First-principles data

At the r2SCAN+rVV10 level, the reaction B2H6(g) → BH3* + BH3(g) (dissociative adsorption; one BH3 stays on the C atom) at the two atoms of one dimer (bare Si and bare C) on otherwise H-passivated Si(001)-2×1 surface (2.36 nm² cell) (remark: other bonds change too) shows a B-C bond length of the newly formed bond in the product of 1.62 Å.